Computed values

compound	symmetry	case	method	result
Cs2F6FeRb	Fm-3m, #225	-	PBEsol+DMFT	largest lasting moment of a d shell in the paramagnet 4.808 μB; largest instantaneous moment of a d shell 4.826 μB
rhombohedral CuLaO3	-	substitutional gallium on the copper site, 1 in 8	PBEsol+DMFT	largest lasting moment of a d shell in the paramagnet 0.314 μB; largest instantaneous moment of a d shell 0.970 μB
MnCo2Ge	Fm-3m	Sb substituting for Ge, 1 in 8	PBEsol+DMFT	largest lasting moment of a d shell in the paramagnet 3.444 μB; largest instantaneous moment of a d shell 3.614 μB
Ta7Mo	Cmmm	-	PBEsol+DMFT	largest lasting moment of a d shell in the paramagnet 0.082 μB; largest instantaneous moment of a d shell 1.724 μB
Ti6CoGa2	P-62m	Mn substituting for Ti (14-fold site), 8.33% Mn	PBEsol+DMFT	largest lasting moment of a d shell in the paramagnet 2.750 μB; largest instantaneous moment of a d shell 3.189 μB
BrC2N2NiRb	I4/mmm, #139	neutral vacant nickel site (next to 4 N), 28-atom cell	PBEsol+DMFT	largest lasting moment of a d shell in the paramagnet 1.763 μB; largest instantaneous moment of a d shell 1.843 μB
BaMnP2S8	P-3, #147	substitutional titanium on the phosphorus site, 1 in 6	PBEsol+DMFT	largest lasting moment of a d shell in the paramagnet 3.266 μB; largest instantaneous moment of a d shell 3.494 μB
Fe6Ge2Si	P31m, #157	-	PBEsol+DMFT	largest lasting moment of a d shell in the paramagnet 1.857 μB; largest instantaneous moment of a d shell 2.323 μB
Ag2HfTi	P4mm, #99	substitutional niobium on the hafnium site, 1 in 8	PBEsol+DMFT	largest lasting moment of a d shell in the paramagnet 0.136 μB; largest instantaneous moment of a d shell 1.809 μB
NiCr2S4	C2/m	-	PBEsol+DMFT	largest lasting moment of a d shell in the paramagnet 2.623 μB; largest instantaneous moment of a d shell 2.991 μB
Cu3NiSi4Zr2	P-4m2, #115	substitutional silver on the copper site (site 1 of 3), 1 in 12	PBEsol+DMFT	largest lasting moment of a d shell in the paramagnet 0.000 μB; largest instantaneous moment of a d shell 0.943 μB
(0001)-oriented CoPd surface	R-3m, #166	8.4 Å film	PBEsol+DMFT	largest lasting moment of a d shell in the paramagnet 1.311 μB; largest instantaneous moment of a d shell 1.805 μB; mass enhancement of the quasiparticles 2.922
MnSn2Y6	P-62m, #189	-	PBEsol+DMFT	largest lasting moment of a d shell in the paramagnet 2.330 μB; largest instantaneous moment of a d shell 3.032 μB; mass enhancement of the quasiparticles 1.767
LaFeSi2	P21/m	-	PBEsol+DMFT	largest lasting moment of a d shell in the paramagnet 0.228 μB; largest instantaneous moment of a d shell 1.730 μB; mass enhancement of the quasiparticles 1.267
Mg5O8Zn3	R-3m, #166	substitutional copper on the magnesium site (site 2 of 3), 6.67% Cu	PBEsol+DMFT	largest lasting moment of a d shell in the paramagnet 0.938 μB; largest instantaneous moment of a d shell 0.970 μB
CuTi4InSe8	I-4m2	neutral Se vacancy (next to 1 Cu and 3 Ti), 28-atom cell	PBEsol+DMFT	largest lasting moment of a d shell in the paramagnet 0.601 μB; largest instantaneous moment of a d shell 1.619 μB